cubic LaN(100) on hexagonal WS2(0001)
functional: r2SCAN+rVV10
ideal work of separation: 0.609 J m-2
smallest cross-interface atomic separation: 3.27 Å
interfacial dipole: -1.28 eV

orthorhombic CuTe(001) on monoclinic Te2O5(100)
functional: r2SCAN+rVV10
smallest cross-interface atomic separation: 1.92 Å
interfacial dipole: -3.37 eV

fcc Al(111) on trigonal HfS2(0001)
functional: r2SCAN+rVV10
smallest cross-interface atomic separation: 2.55 Å
interfacial dipole: -1.14 eV

Zr2IrZn [Fm-3m]
functional: r2SCAN
modulus of rigidity: 20 GPa
tensile modulus: 58 GPa

BaMg5Tl2 [No. 71], (031) facet
functional: r2SCAN
γ_surf: 0.70 J m-2

P63/mmc Sr(0001) on Pmc21 AlGaN2(100) [wurtzite (11-20)]
functional: r2SCAN+rVV10
smallest cross-interface atomic separation: 2.38 Å
interfacial dipole: -1.79 eV

film of rhombohedral LiPb(11-20) on trigonal CaI2(0001)
functional: r2SCAN+rVV10 with HSE06 band edges
remark: this method failed a lab check: a barrier's change between two metals on one substrate
Schottky barrier height for electrons: 0.899 eV
Schottky barrier height for holes: 3.38 eV

cubic YB12(100) on orthorhombic La2TiO5(001)
functional: r2SCAN+rVV10
smallest cross-interface atomic separation: 1.35 Å
interfacial dipole: 2.99 eV

GeMgP2 [No. 122]
functional: r2SCAN
mean atomic volume: 22.1 Å³ per atom

InAs0.875P0.125/InAs0.125P0.875 heterojunction, pseudomorphic on InP(001)
functional: HSE06+SOC
conduction band step from InAs0.875P0.125 to InAs0.125P0.875: 0.349 eV
valence band step from InAs0.125P0.875 to InAs0.875P0.125: 0.438 eV
theoretical bandgap of InAs0.875P0.125: 0.447 eV
theoretical bandgap of InAs0.125P0.875: 1.23 eV

Ge0.875Sn0.125/Si0.625Ge0.28125Sn0.09375 heterojunction, pseudomorphic on Si0.5Ge0.5(001)
functional: HSE06+SOC
valence band step from Si0.625Ge0.28125Sn0.09375 to Ge0.875Sn0.125: 0.699 eV

cubic PbSe(100) with a monoclinic MgWO4(010) overlayer
functional: r2SCAN+rVV10 with HSE06 band edges
valence band step from PbSe to MgWO4: -3.60 eV
conduction band step from PbSe to MgWO4: 0.899 eV

tetragonal CuGaS2(101) with an orthorhombic BaMgF4(010) overlayer
functional: r2SCAN+rVV10 with HSE06 band edges
valence band step from CuGaS2 to BaMgF4: -4.78 eV
conduction band step from CuGaS2 to BaMgF4: 2.50 eV

R-3m KHoS2(0001) on P63/mmc MoSe2(0001), fit 2
functional: r2SCAN+rVV10 with HSE06 band edges
remark: 4f levels left out
valence band step from MoSe2 to KHoS2: 0.730 eV
conduction band step from MoSe2 to KHoS2: 2.51 eV

KO6Os2 [No. 227]
functional: r2SCAN
formation enthalpy: -1.31 eV atom⁻¹

Ir(001) on Zr-ended SrZrO3(101) (orthorhombic perovskite structure)
functional: r2SCAN+rVV10
interfacial distance: 2.07 Å

L21 Co2FeAl(110) on fcc Pb(110), coincidence cell 2
functional: r2SCAN+rVV10
ideal work of separation: 1.71 J m-2
smallest cross-interface atomic separation: 2.51 Å
contact potential difference (CPD): 0.965 eV

tetragonal CsAuCl3(100) on tetragonal ZrO2(001), coincidence cell 2
functional: r2SCAN+rVV10
ideal work of separation: 0.476 J m-2
smallest cross-interface atomic separation: 2.91 Å
interfacial dipole: -0.658 eV

cubic InAs(110) with a hexagonal GaS(0001) overlayer
functional: r2SCAN+rVV10 with HSE06 band edges
valence band step from InAs to GaS: -0.967 eV
conduction band step from InAs to GaS: 1.02 eV

β-Al1.25Ga0.75O3/β-AlIn0.25Ga0.75O3 heterojunction, pseudomorphic on β-Ga2O3(010)
functional: a dielectric-dependent hybrid+SOC
conduction band step from β-Al1.25Ga0.75O3 to β-AlIn0.25Ga0.75O3: -0.655 eV
theoretical bandgap of β-Al1.25Ga0.75O3: 6.37 eV
theoretical bandgap of β-AlIn0.25Ga0.75O3: 5.73 eV

Al0.4375Ga0.5625P0.6875Sb0.3125/GaAs0.9375Sb0.0625 heterojunction, pseudomorphic on GaAs(001)
functional: HSE06+SOC
conduction band step from Al0.4375Ga0.5625P0.6875Sb0.3125 to GaAs0.9375Sb0.0625: -0.268 eV
valence band step from GaAs0.9375Sb0.0625 to Al0.4375Ga0.5625P0.6875Sb0.3125: -0.108 eV
theoretical bandgap of Al0.4375Ga0.5625P0.6875Sb0.3125: 1.51 eV
theoretical bandgap of GaAs0.9375Sb0.0625: 1.13 eV

cubic FeSi(110) with a half-Heusler TmNiSb(110) overlayer
functional: r2SCAN+rVV10 with HSE06 band edges
remark: 4f levels left out
valence band step from FeSi to TmNiSb: 0.255 eV
conduction band step from FeSi to TmNiSb: -0.817 eV

C2/m NbTe2(20-1) on Fd-3m LiZn(111)
functional: r2SCAN+rVV10
ideal work of separation: 1.02 J m-2
smallest cross-interface atomic separation: 2.63 Å
contact potential difference (CPD): 2.04 eV

hexagonal PtSb(10-11) on cubic TiC(100)
functional: r2SCAN+rVV10
ideal work of separation: 2.00 J m-2
smallest cross-interface atomic separation: 2.01 Å
contact potential difference (CPD): 0.366 eV